{"compound": "amorphous Si3N4 film surface with NH2 and NH site densities of 4.3 and 4.3 nm⁻², respectively", "system": "reaction N-H* + Si(nPr)(OMe)3 → N-Si(nPr)(OMe)2* + MeOH (Si(nPr)(OMe)3 = trimethoxy(propyl)silane), surface cell area 1.16 nm², p = 10 Pa", "method": "transition-state theory on optB88-vdW//r2SCAN+rVV10", "remark": "r2SCAN+rVV10 missed its lab check on sticking probabilities; its edge-sharing tetrahedra may be unusually reactive; one patch of a glass that a learned potential made; the slab has a lower form", "Arrhenius activation energy of the surface reaction starting from the adsorbed state at 250 °C [eV]": 1.28, "log10 of the forward rate constant from the adsorbed state (s⁻¹) at 250 °C": -1.4, "log kb (base 10, backward reaction, s⁻¹) at 250 °C": 0.3, "log10 of the reactive sticking probability at 250 °C": -11.5}
{"compound": "bare (111)-oriented rhodium surface", "system": "C atom (in C5H5; bonded to H and 2 C, and to Rh of the surface; one of 5 alike) of reacted MgCp2 (split into C5H5Mg (on Rh) and C5H5 (on Rh)), surface concentration Γ = 1.01 nm⁻²", "method": "r2SCAN on r2SCAN+rVV10 geometries", "remark": "other products may be lower", "ground-state QTAIM charge of C [e]": -0.11, "final-state partial charge on C from Bader analysis, including the charge of the core hole [e]": -1.17, "extra electrons in the adsorbate's Bader volumes with the core hole relative to the ground state (overestimate of charge transfer)": 0.84, "initial-state C 1s CLS range over like atoms (max − min) [eV]": 0.35}
{"compound": "N2/Si(100) adsorption system, bare p(2×2) substrate with buckled dimers", "system": "intact molecule, surface coverage 0.85 nm^-2", "method": "RPBE-D3//r2SCAN+rVV10", "remark": "the same calculation in r2SCAN+rVV10 missed its lab check", "adsorption energy, defined as E(adsorbate/surface) − E(surface) − E(free adsorbate) [eV]": -0.05}
{"compound": "reaction SiF* + H* → HF* + Si* on Si/Ti-terminated C54-TiSi2(131) (axes a < b < c)", "method": "r2SCAN+rVV10//rev-vdW-DF2", "remark": "not checked against measurements", "reaction energy with each species adsorbed separately [eV]": 0.61}
{"compound": "CaIrSn2", "space_group": "Cmcm", "system": "crystal structure from r2SCAN, cell edges a, c, b in order of increasing length", "method": "HSE06 + Boltzmann transport with a constant mean free path", "remark": "the same calculation in r2SCAN missed its lab check", "nH(295 K) from the magnitude of the mean Hall coefficient [×10²² cm⁻³]": 1.78, "μH(295 K) per nm of mean free path [cm²/(V s)]": 1.75}
{"compound": "hydrogenated amorphous silicon carbonitride (SiCN:H) with 21% H (modelled as Si46N32C26H28)", "system": "reaction Si-N + NH3 → Si-NH2 + H-N of one molecule with one Si-N bond, at one 1.86 Å bond picked as typical, with the attacked Si bonded to 2 N and 2 C, and the leaving N to 3 Si at angles of 117° and 128° to the bond", "method": "PBE0-D3(BJ) on r2SCAN+rVV10 geometries", "remark": "barely checked against measurements; the glass is a bond-switching model; this glass's gap and easiest reactions may be those of defects; probably about 0.2 eV too low, to judge by coupled cluster on molecules; a higher saddle may lie on the way; counted from a lower form of the glass", "energy of the activated complex relative to the free gas and the bare glass [eV]": 2.34}
{"compound": "W(110) with 3.5×10¹⁴ cm⁻² F adsorbed on the terrace", "system": "etch step *WF + *F → WF2(g) (the W is an adatom, and takes F from the terrace), A = 1.13 nm² per surface cell", "method": "r2SCAN+rVV10", "remark": "not checked against measurements; its electronic state is in doubt", "net reaction energy after product desorption [eV]": 6.36, "energy of the desorbed gaseous product relative to its adsorbed state [eV]": 6.55, "desorption energy of the gaseous product from its lowest adsorbed form found [eV]": 6.61}
{"compound": "a-InGaZnO4 obtained at a quenching rate of 3 K ps⁻¹", "system": "In atom (with a share of the trapped electrons; neighbours O at 2.12, 2.23, 2.25 and 2.41 Å; nearest metal Zn at 2.58 Å; 1.67 Å from the defect) at an O vacancy (charge 0; the missing O was bonded to 1 In, 1 Ga and 1 Zn; nearest metals In at 1.7 Å, Zn at 2.0 Å, Ga at 2.1 Å, Zn at 2.8 Å and Ga at 3.1 Å)", "method": "r2SCAN ΔSCF", "remark": "not checked against measurements; a learned potential made the glass; it may ionize in a larger cell", "ΔBE(In 3d) relative to the In mean in the defect-free film [eV]": -0.66}
{"compound": "monoclinic ZrO2 (P21/c) alloyed with Ge at 6.25% of the metal sites", "system": "in-plane cell vectors of the polar phase's (001) plane scaled by +1% biaxial strain, own orientation of lowest energy, one special quasi-random Zr30Ge2O64 cell", "method": "LDA", "remark": "not checked against measurements", "relative energy (polar Pca2_1 film = 0) [meV per formula unit]": -35.8}
{"compound": "thermal ALD of TiAl on Al-terminated γ-TiAl(110) from TiCpCl3, then Al(CH3)3", "system": "doses: 10 Pa for 2 s then 100 Pa for 10 s, with 5 s purges", "method": "a mean-field microkinetic model on r2SCAN+rVV10//rev-vdW-DF2 (worse than guessing on published processes)", "remark": "this model missed its lab check; the model has no sink for the precursor's carbon, so any that stays limits growth; the slab's lower magnetic state isn't used; no growth of TiAl, with solid TiC favoured; that may be false, as this functional puts deposition too far uphill; not yet steady", "net Al GPC at 100 °C [atoms/nm²]": -0.0086, "net Ti GPC at 100 °C [atoms/nm²]": 0.00, "net Al GPC at 200 °C [atoms/nm²]": 0.051, "net Ti GPC at 200 °C [atoms/nm²]": 0.00}
{"compound": "monoclinic hafnium dioxide", "system": "Sn incorporated on the Hf sublattice neighboring the O self-interstitial, charge 0, at a 3-fold site of O, C1 symmetry, local vibrational mode: the only one, mainly a stretch of O-O", "method": "PBEsol at r2SCAN's lattice", "remark": "its lab check passed, but had no case like this", "ν_harm [cm⁻¹]": 891}
{"compound": "SiBr2I2 adsorbed on the Si-terminated Mo3Si(110) surface", "method": "detailed balance with unit sticking on rev-vdW-DF2", "remark": "this method missed its lab check on binding energies", "log₁₀ of the desorption rate coefficient in s⁻¹ at 200 °C": -6.5, "log₁₀ of the desorption rate coefficient in s⁻¹ at 300 °C": -2.4, "log₁₀ of the desorption rate coefficient in s⁻¹ at 400 °C": 0.5}
{"compound": "amorphous In-Ga oxide (In:Ga = 3:1)", "system": "O atom (bonded to 3 In; 3.00 Å from the defect) at an O vacancy holding one H (charge -1; as H on metal; the missing O was bonded to 2 In and 1 Ga; nearest metals In at 2.0 Å, In at 2.0 Å, In at 3.4 Å, In at 3.4 Å and In at 3.5 Å)", "method": "LAK on r2SCAN geometries", "remark": "such values missed their lab check; a learned potential made the glass; metals trap two of the electrons, and in HSE06 such forms are almost never as stable as charge +1", "C_Q(¹⁷O) [MHz]": 3.69}
{"compound": "CH adlayer on the Si-terminated NbSi2 (10-12) facet", "system": "lateral cell area: 1.53 nm²", "method": "rev-vdW-DF2", "remark": "not checked against measurements; the surface itself rearranges; at best metastable in rev-vdW-DF2; a forced packing, past saturation", "E_form per adsorbate (mean, 11.7 nm⁻², reference states CH4(g), H2(g)) [eV]": 1.69}
{"compound": "4H-SiC", "space_group": "P63mc", "system": "Ti on Si's site next to a vacancy of C, on the hexagonal site of C and the quasi-cubic site of Si, net spin 1 μB at charge -1 and 0 μB at charge -2", "method": "r²SCAN", "remark": "such barriers missed their lab check, and real ones can be far lower", "classical electron capture barrier at charge -1 from the configuration coordinate diagram [eV]": 0.01, "Marcus-theory energy barrier to electron capture, initial charge -1 [eV]": 0.01, "Marcus barrier for valence-band hole capture by the -2 charge state [eV]": 1.77}
{"compound": "dissociation of adsorbed EtCpH into adsorbed EtCp and H on Ni(111)", "system": "EtCpH: 1-ethylcyclopentadiene", "method": "rev-vdW-DF2", "remark": "this method missed its lab check", "activation energy (Ea) relative to the adsorbed reactant state [eV]": 0.27, "transition-state energy referenced to the vapour-phase reactant [eV]": -1.52}
{"compound": "indium(III) arsenide (InAs)", "system": "Fe incorporated on the In sublattice", "method": "DD-RSH-CAM", "remark": "this method missed its lab check", "maximum stable charge state, q_max [e]": 0.00, "q_min (lowest stable charge state) [e]": -1}
{"compound": "CuAl2", "space_group": "I4/mcm", "system": "(211) surface, outer planes as cut: Al/Cu/Cu/Al at depths of 0.0/0.2/1.4/1.6 Å, axes: 6.0 × 6.0 × 4.9 Å", "method": "rev-vdW-DF2", "remark": "not checked against measurements; the surface reconstructs far from this termination", "WF [eV]": 4.6}
{"compound": "gallium(III) nitride (GaN)", "system": "As incorporated on the N sublattice neighboring F incorporated on the N sublattice, charge state +2", "method": "r²SCAN", "net atomic charge from Bader analysis for one Ga atom 1.6 Å from the center of the defect [e]": 1.38, "net atomic charge from Bader analysis for one Ga atom 2.4 Å from the center of the defect [e]": 1.45, "net atomic charge from Bader analysis for one Ga atom 2.6 Å from the center of the defect [e]": 1.62, "net atomic charge from Bader analysis for one Ga atom 2.7 Å from the center of the defect [e]": 1.62, "average Bader charge of 2 Ga atoms 3.5 Å from the defect center [e]": 1.43, "average Bader charge of 2 N atoms 3.5 Å from the defect center [e]": -1.60}
{"compound": "gas-phase electron–NiFCl collision process yielding the NiF⁺ fragment ion, a neutral Cl atom and 2 free electrons", "method": "ωB97M-V//ωB97X-D3(BJ)", "remark": "not checked against measurements", "Eth (thermochemical, 0 K) [eV]": 13.35}
{"compound": "one In atom on free-standing monolayer 1H-WSe2 with one W vacancy", "method": "HSE06+rVV10 on r2SCAN+rVV10 geometries", "remark": "the same calculation in r2SCAN+rVV10 missed its lab check", "depth of the deepest binding site below the free-atom energy (positive if bound) [eV]": 4.97, "relative energy of the permeation transition state (reference: isolated atom) [eV]": -2.79, "lowest-energy-site energy with respect to an adatom on the pristine monolayer [eV]": -4.10, "energy relative to an adatom on the pristine sheet at the transition state for passing through [eV]": -1.92}
{"compound": "wurtzite AlN with Zn on 16.7% of the cation sites and Ti on 16.7% of the cation sites", "system": "(0001) film at -2% biaxial strain, one quasi-random Al32Zn8Ti8N48 cell", "method": "PBEsol", "remark": "the same calculation in r2SCAN+rVV10 missed its lab check", "high-frequency relative permittivity ε∞ perpendicular to c": 5.79, "extraordinary component of the high-frequency dielectric tensor, E ∥ c": 6.16}
{"compound": "a-In–Ga–Zn–O with cation ratio In:Ga:Zn = 1:3:6", "system": "Zn atom (bonded to 3 O; to 4 O without the defect; 2.36 Å from the defect) at interstitial H (charge -1; as a hydroxyl; nearest metals Ga at 2.3 Å, Zn at 2.4 Å, Zn at 2.5 Å, Zn at 2.6 Å and Zn at 2.6 Å)", "method": "r²SCAN", "remark": "such values missed their lab check; a learned potential made the glass; metals trap two of the electrons, and in HSE06 such forms are almost never as stable as charge +1; includes a lasting rearrangement of the glass", "nuclear quadrupole coupling constant C_Q of ⁶⁷Zn [MHz]": 10.1, "EFG asymmetry parameter η": 0.30}
{"compound": "non-crystalline Ga2O3", "system": "O atom (neighbours Ga at 1.87 Å (which has 3 O), Ga at 1.95 Å (5 O), Ga at 1.95 Å (4 O); 1.91 Å from the defect) at an O vacancy holding one H (charge 0; as H on metal; the missing O was bonded to 3 Ga; nearest metals Ga at 1.2 Å, Ga at 1.8 Å, Ga at 2.5 Å, Ga at 3.1 Å and Ga at 3.2 Å)", "method": "LAK on r2SCAN geometries", "remark": "not checked against measurements; a learned potential made the glass; this form is never the stable one in HSE06", "isotropic ¹⁷O hyperfine constant a_iso [MHz]": -38.8, "¹⁷O hyperfine principal value (smallest in magnitude) [MHz]": -24.0, "principal ¹⁷O hyperfine coupling constant of intermediate magnitude [MHz]": -24.5, "principal value of A(¹⁷O) with the largest magnitude [MHz]": -67.9}
{"compound": "wurtzite GaN alloyed with B at 8.33% of the cation sites", "system": "(0001)-oriented film at +2% biaxial strain, single Ga44B4N48 special quasirandom structure", "method": "r2SCAN+rVV10", "remark": "this method missed its lab check", "high-frequency relative permittivity ε∞ perpendicular to c": 5.55, "extraordinary component of the high-frequency dielectric tensor, E ∥ c": 5.55}
{"compound": "aqueous species NbO(O2)(OH)3(H2O)²⁻", "system": "pentagonal bipyramidal, singlet, ligand bound by 2 O; ligand, in any protonation state: peroxide", "method": "B3LYP-D4/C-PCM with 12 explicit outer waters", "average Nb–O bond distance to the ligand [Å]": 2.029, "mean bond length ⟨Nb–O_oxo⟩ [Å]": 1.772, "average Nb–O(hydroxide) bond length [Å]": 2.100, "Nb–water bond distance (avg.) [Å]": 2.446, "number of hydrogen bonds accepted from the solute by outer-shell water molecules": 4, "number of solute–outer water hydrogen bonds with the solute as acceptor": 8}
{"compound": "one Y atom on free-standing pristine graphene", "system": "where it lands", "method": "r2SCAN+rVV10", "remark": "this method missed its lab check", "normal distance to the central plane of the 2D layer [Å]": 2.12}
{"compound": "Si0.5Ge0.5(100)-(2×1) with one H per dimer atom", "system": "etch step (*Si)2GeF2 + HF(g) + H2O(g) → (*Si)GeF3 + *SiH + H2O(g) (HF breaking the Ge-Si back bond, with H2O as the proton's relay; once the site has reacted with 1 HF), initial Ge site coordination: 2 F at 1.74/1.76 Å + 2 Si at 2.39/2.39 Å, A_cell = 1.22 nm²", "method": "transition-state theory on ωB97M-V//r2SCAN+rVV10", "remark": "r2SCAN+rVV10 missed its lab check on barriers; a lower path may exist; one random arrangement of the alloy", "log10 of the rate coefficient in s⁻¹ for crossing the activation barrier from the adsorbed state, 25 °C": -23.3, "log10 of the rate coefficient in s⁻¹ for crossing the activation barrier from the adsorbed state, 250 °C": -8.2, "log10 of the rate coefficient in s⁻¹ for crossing the activation barrier from the adsorbed state, 600 °C": -0.2}
{"compound": "gas-phase ion-pair formation e⁻ + AlMe2(OPh) → AlMe(OPh)⁺ (rearranged) + CH3⁻ + e⁻", "method": "PBE0-D3(BJ)//ωB97X-D3(BJ)", "remark": "not checked against measurements", "Eth (thermochemical, 0 K) [eV]": 9.81}
{"compound": "the reaction cyclo[CCCH2CHCCCH2CH]* → CCH2CHCCCH2CHC* on Ir(111)", "method": "optB88-vdW//rev-vdW-DF2", "remark": "not checked against measurements", "reaction energy with each species adsorbed separately [eV]": -0.55}
{"compound": "monolayer SnS in the SnS-type structure", "system": "uniform polarization reversal at fixed lattice, s is the path length over all atoms", "method": "r2SCAN+rVV10", "remark": "not checked against measurements", "armchair-direction polar displacement of the metals at reaction coordinate s = 0.14 Å [Å]": 0.35, "armchair-direction polar displacement of the metals at reaction coordinate s = 0.3 Å [Å]": 0.23, "armchair-direction polar displacement of the metals at reaction coordinate s = 0.46 Å [Å]": 0.12, "armchair-direction polar displacement of the metals at reaction coordinate s = 0.59 Å [Å]": 0.05, "armchair-direction polar displacement of the metals at reaction coordinate s = 0.75 Å [Å]": 0.00}
{"compound": "ordered Hf0.5Zr0.5O2", "space_group": "Pc", "system": "C incorporated on the O sublattice, polar orthorhombic phase, Hf and Zr in alternate (001) planes, charge +3, spin 1/2, on the O site with 2 Hf and 2 Zr at a mean 2.19 Å, about C1 symmetry, nucleus: Hf with 7 O at 2.03 to 2.25 Å, 3.2 Å from the atom with the most spin", "method": "HSE06", "remark": "the isotropic part lacks core polarization", "¹⁷⁷Hf HFC principal value Aii (lowest in magnitude) [MHz]": 28.7, "¹⁷⁷Hf A-tensor eigenvalue of intermediate magnitude [MHz]": 29.2, "¹⁷⁷Hf principal hyperfine coupling constant (largest in magnitude) [MHz]": 34.7}